Calculated properties

rev-vdW-DF2//r2SCAN+rVV10 gives Hf(NMe2)4 adsorbed on a free monolayer of h-BN (coverage 0.74 per nm², intact) (remark: not checked against measurements) an Ead (negative values indicate attraction to the surface) of -0.58 eV.
vdW-DF2 predicts that CO2 on unpassivated TiN(100) (coverage 0.86 per nm², intact) (remark: the same calculation in r2SCAN+rVV10 missed its lab check) has an Ead (negative values indicate attraction to the surface) of -0.57 eV.
RPBE-D3//r2SCAN+rVV10 predicts that NF3 on am-SiO2 with a surface Si-CH3 concentration of 4.1×10¹⁴ cm⁻² (coverage 0.69 per nm², intact) (remark: not checked against measurements; one small patch, and a learned potential made the glass; at best metastable, as a reacted form is lower in r2SCAN+rVV10) has an Ead (negative values indicate attraction to the surface) of -0.10 eV.
optB88-vdW//rev-vdW-DF2 gives adsorbed CH3CH(CH3)CH3 on β-phase Mo2N(001) with a mixed Mo–N termination (remark: the same calculation in rev-vdW-DF2 missed its lab check) an adsorption energy, with more negative values meaning stronger binding of -0.63 eV and a ΔEf [CH4(g)/H2(g) reference] of 1.27 eV.